Calculated properties

Q: What does r2SCAN+U give for NiNb3(PO4)6 in P1, triclinic?
A: The volume magnetization μ0M is 0.025 T.